r²SCAN on r²SCAN+rVV10 geometries predicts that a surface O atom (bonded to H and 2 Al; donating an H bond to O; 2.5 Å below the adsorbate-free surface's top heavy atom) beside intact adsorbed WOCl4 on amorphous Al2O3 with a surface OH density of 7.2 nm⁻² (coverage 0.90 per nm²) (remark: one small patch, and a learned potential made the glass; the surface is metastable, as it has a lower form; a bond of the surface opens) has a Bader charge of O (ground state) of -1.58 e and a Bader charge of O (with the core hole, counting its charge) of -0.93 e. r²SCAN on r²SCAN+rVV10 geometries predicts that a surface O atom (bonded to Si, and to Mg of the adsorbate; 0.3 Å below the adsorbate-free surface's top heavy atom) beside the adsorbed product of the step O-Mg(C5H5)* + H2O → O-Mg(OH)* + CpH (earlier: MgCp2 binds at O-H and loses Cp as CpH) on SiO2(101) (α-cristobalite, single SiOH: 4.9 nm⁻²) (coverage 0.61 per nm²) (remark: the product may have lower forms) has a Bader charge of O (ground state) of -1.60 e and a Bader charge of O (with the core hole, counting its charge) of -0.85 e. DFT (r2SCAN) gives a silver interstitial in monoclinic HfO2 (charge +3) a Bader charge of O (mean over 4 atoms 2.0 Å from the defect's centre) of -1.13 e, a Bader charge of Hf (mean over 2 atoms 2.6 Å from the defect's centre) of 2.59 e, a Bader charge of O (mean over 2 atoms 2.7 Å from the defect's centre) of -1.35 e, a Bader charge of Hf (mean over 2 atoms 3.0 Å from the defect's centre) of 2.65 e, a Bader charge of O (mean over 2 atoms 3.1 Å from the defect's centre) of -1.35 e and a Bader charge of Hf (mean over 2 atoms 3.3 Å from the defect's centre) of 2.65 e. r²SCAN on r²SCAN+rVV10 geometries predicts that a surface O atom (bonded to Zn and Ga, and to Si of the adsorbate; 0.5 Å below the adsorbate-free surface's top heavy atom) beside reacted Si2Cl6 (split into Cl5Si2 (on O) and Cl (on Ga)) on amorphous InGaZnO4 with a surface OH density of 6.9 nm⁻² (coverage 0.86 per nm²) (remark: one small patch, and a learned potential made the glass; the surface is metastable, as it has a lower form; other products may be lower) has a Bader charge of O (ground state) of -1.48 e and a Bader charge of O (with the core hole, counting its charge) of -0.89 e. DFT (r2SCAN) predicts that a complex of aluminum substituting for zirconium and a hydrogen interstitial in monoclinic ZrO2 [No. 14] (charge -2) has a Bader charge of O (one atom 3.8 Å from the defect's centre, the higher in value of 2 sorts there) of -1.31 e, a Bader charge of O (one atom 4.0 Å from the defect's centre) of -1.36 e and a Bader charge of Zr (one atom 4.2 Å from the defect's centre) of 2.64 e. DFT (r2SCAN) predicts that carbon substituting for oxygen in ordered Hf0.5Zr0.5O2 [No. 7] (polar orthorhombic phase, Hf and Zr in alternate (001) planes, charge +2, on the O site with 2 Hf at 2.12 to 2.24 Å and 2 Zr at 2.15 to 2.26 Å, atom: O with 1 C at 1.50 Å, 2 Zr at 2.14 to 2.35 Å and 1 Hf at 2.26 Å, 1.5 Å from the defect) has a Bader charge of O (ground state) of -1.22 e and a change in the Bader charge of O (from the perfect crystal) of 0.10 e. r²SCAN on r²SCAN+rVV10 geometries predicts that an O atom (in C2F3O2; bonded to C, and to Si of the surface) of reacted CF3COOH (split into C2F3O2 (on Si) and H (on N)) on amorphous Si3N4 bearing 4.3 NH2 groups and 4.3 NH groups per square nanometer (coverage 0.86 per nm²) (remark: one small patch, and a learned potential made the glass; the surface is metastable, as it has a lower form; other products may be lower) has a Bader charge of O (ground state) of -1.37 e, a Bader charge of O (with the core hole, counting its charge) of -0.79 e and an adsorbate's gain of Bader electrons with the core hole (which overstates the charge transfer) of 0.15.